Simulation summary

triclinic BaAg2SnSeS3 [#1] by HSE06 → theoretical band gap 1.21 eV
BaSr7Ca5 [Imm2] by r2SCAN → states at the Fermi level 0.96 per eV per atom
rhombohedral Mg2PdZn3 [#166] by r2SCAN → bulk modulus 93 GPa
RbCrPuO6 [P21] by HSE06 → theoretical least direct gap 3.06 eV
La2Pd4Al3Si [P-4m2] by r2SCAN → electrons per atom (filled shells, Al 3p) 2.0, band centre from the Fermi level (filled shells, Al 3p) -2.68 eV, electrons per atom (filled shells, Si 3p) 2.8, band centre from the Fermi level (filled shells, Si 3p) -3.05 eV
orthorhombic BaCaCu2 [#38] by r2SCAN → plasma frequency 3.49 eV, rms Fermi velocity 4.39 ×10⁵ m/s, resistivity times mean free path 19.6 ×10⁻¹⁶ Ω m², lowest plasma frequency 2.67 eV, highest plasma frequency 4.14 eV, resistivity times mean free path along best axis 15.5 ×10⁻¹⁶ Ω m²
orthorhombic La2Ga3Al5 [#72] by r2SCAN → colour CIELAB (L*) 82, colour CIELAB (a*) 2, colour CIELAB (b*) 0.00, colour CIELAB (C*) 2
cubic Li6NiH8 [#225] by r2SCAN → energy above hull 22 meV/atom, cohesive energy 2.57 eV/atom, density 1.48 g/cm³
rhombohedral KPuO2 [#166] by r²SCAN+U → electrons per atom (filled shells, O 2p) 4.9, band centre from the valence band top (filled shells, O 2p) -3.79 eV
Ba2CdTeO6 [R-3] by r2SCAN → field gradient Vzz (Ba) 0.66 ×10²¹ V/m², field gradient's asymmetry (Ba) 0.00, quadrupole coupling size (Ba) 3.79 MHz, highest NQR line (Ba) 1.89 MHz, field gradient Vzz (Cd) 0.21 ×10²¹ V/m², field gradient's asymmetry (Cd) 0.00
rhombohedral Fr4CdNi3F12 [#166] by r²SCAN+U → electron mass (in the ab plane) 0.98 m_e, electron mass (along c) 0.93 m_e
La2ScIr3Ge4 [P-4m2] by r2SCAN → colour CIELAB (L*) 72, colour CIELAB (a*) 1, colour CIELAB (b*) 1, colour CIELAB (C*) 2
tetragonal Cu2MnSb [#123] by r2SCAN → interband ε2 (3 eV) 13, interband ε2 (5 eV) 7.6
tetragonal ZnInAlTe4 [#82] by r2SCAN → r2SCAN gap without the coupling 1.51 eV
monoclinic PdAuSb4 [#14] by r2SCAN → states at Fermi level with spin-orbit coupling 0.46 per eV per atom
LiHfPtIn [F-43m] by r2SCAN → mean electron effective mass 1.20 m_e